First-principles data

| formula | system | method | pre-recoil average Bader net charge of the aluminum atoms bonded to it [e] | pre-recoil average Bader net charge of the chlorine atoms bonded to it [e] | pre-recoil average Bader net charge of the oxygen atoms bonded to it [e] |
|---|---|---|---|---|---|
| initially bare α-Al2O3(0001), then modified (O replaced by 2 Cl: 5.1 per nm²) | recoil ejection of AlCl from the surface, kick along the outward normal to the group fragment of 1 Al and 1 Cl as a whole with ligands that it shared with its neighbours, which has 2 Al-O, 2 Al-Cl and 1 Cl-Al bonds to the surface and whose Al lies 4.32 Å below the highest atom, 1.37 nm² cell at 0 K | DFT-r2SCAN | 2.47 | -0.81 | -1.67 |